Calculated properties

compound & symmetry & functional & Cm magnetic moment [Bohr magnetons] \\
\hline
Cm(H₂PO₂)₃·H₂O & P-1, no. 2 & r²SCAN+rVV10 & 6.47 \\